Computed values

PET-OMat-S+D3(BJ) (machine-learned potential) run on kawazulite (Bi2Te2Se), freestanding sheet, 3 layers finished: cleavage energy Ecl = 0.42 J m⁻²
DFT (r2SCAN) run on ZrTiN2 (R-3m), (11-20) surface, 7.8 Å film finished: surface formation energy = 2.74 J m⁻²
DFT (LDA) run on B3N2As (Imm2), (100)-oriented surface, 4.3 Å film finished: calculated minimum direct band gap = 0.521 eV
SevenNet-0 (machine-learned potential) run on PtIn2 (Fm-3m), (111)-oriented surface, 7.5 Å film finished: surface formation energy = 0.53 J m⁻²
DFT (LDA) run on KNaTe (Pnma), (001)-oriented surface, 13.9 Å film finished: calculated bandgap = 1.73 eV
DFT (PBEsol) run on MoC (F-43m) finished: formation energy = 0.46 eV atom⁻¹; vs experiment: MoC (simple hexagonal, P-6m2): formation enthalpy = -8.4 kJ/mol (298 K)
DFT (PBE) run on TiTaC (R3m), (11-20)-oriented surface, 4.6 Å film finished: work function φ = 2.92 eV
DFT (r2SCAN) run on SnSi7 (P-43m), neutral Sn vacancy, 64-atom cell (remark: doubtful) finished: M_tot per cell = 0.497 Bohr magnetons, maximum spin magnetic moment on a single atom = 0.039 Bohr magnetons